{"formula": "titanium dioxide(B)", "case": "(100) surface, 5.8 Å thick film", "xc": "GGA-PBEsol", "E_surf [J/m^2]": 0.48, "experimental value": "TiO2 (rutile, P42/mnm): mean surface energy = 2.2 J/m² (anhydrous surface)"}
{"formula": "CrAlB₃(010) surface", "sg": "Cm", "case": "7.3 Å thick film", "xc": "GGA-PBE", "remark": "doubtful: it includes the strain energy of another functional's geometry", "E_surf [J/m^2]": 2.41}
{"formula": "cubic VFeSb(110) surface", "case": "4.0 Å thick film", "xc": "PET-OMat-S (machine-learned potential)", "E_surf [J/m^2]": 1.53}
{"formula": "wurtzite GaN", "sg": "P63mc", "case": "(10-10) surface, 5.6 Å film", "xc": "GGA-PBE", "E_surf [J/m^2]": 1.41}
{"formula": "alumina(112̄0) surface", "sg": "R3m", "case": "6.1 Å thick film", "xc": "MACE-MPA-0 (machine-learned potential)", "E_surf [J/m^2]": 1.03, "experimental value": "Al2O3 (phase not stated): mean surface energy = 0.9 J/m²"}
{"formula": "silver(110) surface", "sg": "Fm3̄m", "case": "11.7 Å thick film", "xc": "GGA-PBE", "E_surf [J/m^2]": 0.88, "experimental value": "Ag (Fm-3m): mean surface energy = 1.14 J/m² (crystal-vapour)"}
{"formula": "tin dioxide(101̄0) surface", "sg": "P3₁21", "case": "10.6 Å thick film", "xc": "r²SCAN", "remark": "doubtful: it includes the strain energy of another functional's geometry", "E_surf [J/m^2]": 0.19}
{"formula": "TaNbRu₂(110) surface", "sg": "P4/mmm", "case": "8.7 Å thick film", "xc": "PET-OMat-S (machine-learned potential)", "E_surf [J/m^2]": 2.31}
{"formula": "rock-salt CsCl", "sg": "Fm-3m", "case": "(001) surface, 3.5 Å film", "xc": "r²SCAN", "E_surf [J/m^2]": 0.12}
{"formula": "tin monosulfide(010) surface", "sg": "Pnma", "case": "4.0 Å thick film", "xc": "MS2", "remark": "doubtful: it includes the strain energy of another functional's geometry", "E_surf [J/m^2]": 0.30}
{"formula": "TaNiAl2", "sg": "I-4m2", "case": "(100) surface, 3.8 Å film", "xc": "PW91", "remark": "doubtful: it includes the strain energy of another functional's geometry", "E_surf [J/m^2]": 1.69}
{"formula": "WCo", "sg": "P-6m2", "case": "(11-20) surface, 5.4 Å film", "xc": "GGA-PBEsol", "E_surf [J/m^2]": 2.97}
{"formula": "wurtzite gallium arsenide(112̄0) surface", "sg": "P6₃mc", "case": "4.0 Å thick film", "xc": "PET-MAD-S 1.6 (machine-learned potential)", "E_surf [J/m^2]": 0.52, "experimental value": "GaAs (zinc-blende, F-43m): surface energy = 0.86 J/m² ((110) face)"}
{"formula": "Hg₃O₂Cl₂(001) surface", "sg": "P2₁/c", "case": "9.6 Å thick film", "xc": "PBE+D3", "remark": "doubtful: it includes the strain energy of another functional's geometry", "E_surf [J/m^2]": 0.37}
{"formula": "MnNiAs", "sg": "F-43m", "case": "(110) surface, 8.0 Å film", "xc": "LDA", "remark": "doubtful: it includes the strain energy of another functional's geometry", "E_surf [J/m^2]": 1.82}
{"formula": "Cd₂AsBr(112̄0) surface", "sg": "P3m1", "case": "4.5 Å thick film", "xc": "GGA-PBEsol", "remark": "doubtful: it includes the strain energy of another functional's geometry", "E_surf [J/m^2]": 0.21}
{"formula": "Sc₂GaN₃(010) surface", "sg": "Immm", "case": "9.0 Å thick film", "xc": "GGA-PBE", "E_surf [J/m^2]": 0.92}
{"formula": "bcc iron(110) surface", "case": "10.0 Å thick film", "xc": "optB88-vdW", "remark": "doubtful: it includes the strain energy of another functional's geometry", "E_surf [J/m^2]": 2.83, "experimental value": "Fe (δ, Im-3m): mean surface energy = 2.22 J/m² (high temperature, printed temperature unit doubtful)"}
{"formula": "beta-ZrSi", "sg": "Cmcm", "case": "(110) surface, 13.9 Å film", "xc": "GGA-PBEsol", "E_surf [J/m^2]": 2.64}
{"formula": "La₂ScFeO₆(112̄0) surface", "sg": "P6̄m2", "case": "3.8 Å thick film", "xc": "PET-OMat-S (machine-learned potential)", "remark": "not the ground state", "E_surf [J/m^2]": 0.70}
{"formula": "anatase-type zirconia(110) surface", "case": "7.1 Å thick film", "xc": "GGA-PBE", "remark": "doubtful: it includes the strain energy of another functional's geometry", "E_surf [J/m^2]": 1.54, "experimental value": "ZrO2 (amorphous): mean surface energy = 0.5 J/m² (surface in air, drop solution calorimetry)"}
{"formula": "Pt₂Pd₄GeSi₂(110) surface", "sg": "Amm2", "case": "6.9 Å thick film", "xc": "r²SCAN", "remark": "doubtful: it includes the strain energy of another functional's geometry", "E_surf [J/m^2]": 1.48}
{"formula": "TaNbC₂(112̄0) surface", "sg": "P6̄m2", "case": "7.4 Å thick film", "xc": "GGA-PBEsol", "remark": "doubtful: it includes the strain energy of another functional's geometry", "E_surf [J/m^2]": 2.52}
{"formula": "InGa₂PSb₂(100) surface", "sg": "I4̄m2", "case": "4.3 Å thick film", "xc": "PET-OMat-S (machine-learned potential)", "E_surf [J/m^2]": 0.34}
{"formula": "HfVO₄(100) surface", "sg": "P2₁", "case": "14.4 Å thick film", "xc": "GGA-PBEsol", "E_surf [J/m^2]": 1.23}
{"formula": "tantalum pentoxide(010) surface", "sg": "Pmmn", "case": "19.5 Å thick film", "xc": "LDA", "remark": "doubtful: it includes the strain energy of another functional's geometry", "E_surf [J/m^2]": 1.02}
{"formula": "BaSnS₂(010) surface", "sg": "P2₁/c", "case": "6.2 Å thick film", "xc": "SevenNet-0 (machine-learned potential)", "E_surf [J/m^2]": 0.13}
{"formula": "GeSiO₄(100) surface", "sg": "P4̄2₁m", "case": "4.3 Å thick film", "xc": "MACE-MPA-0 (machine-learned potential)", "E_surf [J/m^2]": 0.88}
{"formula": "WZ indium phosphide(112̄0) surface", "case": "6.3 Å thick film", "xc": "PET-OMAD-S (machine-learned potential)", "E_surf [J/m^2]": 0.67, "experimental value": "InP (F-43m): surface energy = 0.86 J/m² ((110) face, fracture surface energy)"}
{"formula": "Ni2Cu5", "sg": "C2/m", "case": "(100) surface, 4.1 Å film", "xc": "vdW-DF-C09", "E_surf [J/m^2]": 2.66}
{"formula": "rhodium(001) surface", "sg": "Fm3̄m", "case": "5.7 Å thick film", "xc": "GGA-PBE", "E_surf [J/m^2]": 2.33}
{"formula": "V₂CN(110) surface", "sg": "P4/mmm", "case": "4.1 Å thick film", "xc": "GGA-PBEsol", "remark": "doubtful: it includes the strain energy of another functional's geometry", "E_surf [J/m^2]": 1.56}